lanthanum trialuminide (space group Pmmn)
functional: GGA-PBEsol
electronic density of states near the Fermi level (within about 0.2 eV): 0.366 states/eV per atom
relative energy E_rel (reference: P63/mmc structure): 50.17 meV per atom

intermetallic TaRhCoZn (space group I-4m2), under an applied pressure of 20 GPa
functional: r²SCAN
electronic density of states near the Fermi level (within about 0.2 eV): 0.317 states/eV per atom
avg. Fermi velocity vF: 5.853 10⁵ m/s

CaAuSi3 (calcium gold silicide) (space group I4mm)
functional: N12
electronic density of states near the Fermi level (within about 0.2 eV): 0.263 states/eV per atom

Pt2ZrSSe5 (space group P3m1), +0.75% [0001] uniaxial strain
functional: rVV10
electronic density of states near the Fermi level (within about 0.2 eV): 0.135 states/eV per atom
strain energy per atom: 0.134 meV per atom
applied uniaxial stress (σ > 0 for tension): 0.264 GPa

Ca2Zn3Si (calcium zinc silicide) (space group R-3m)
functional: r²SCAN
electronic density of states near the Fermi level (within about 0.2 eV): 0.404 states/eV per atom

YPd2Ge2 (yttrium palladium germanide) (space group I4/mmm), +1% [100] uniaxial strain
functional: GGA-PBEsol
electronic density of states near the Fermi level (within about 0.2 eV): 0.509 states/eV per atom
strain energy per atom: 0.471 meV per atom
applied uniaxial stress (σ > 0 for tension): 0.980 GPa

AgInSn (space group P42/mmc)
functional: MS-B86bl
electronic density of states near the Fermi level (within about 0.2 eV): 0.370 states/eV per atom

Hf2GaC (hafnium gallium carbide) (space group R-3m), -1.5% [11-20] uniaxial strain
functional: GGA-PBEsol
electronic density of states near the Fermi level (within about 0.2 eV): 0.282 states/eV per atom
avg. Fermi velocity vF: 6.186 10⁵ m/s
strain energy per atom: 2.924 meV per atom
applied uniaxial stress (σ > 0 for tension): -4.009 GPa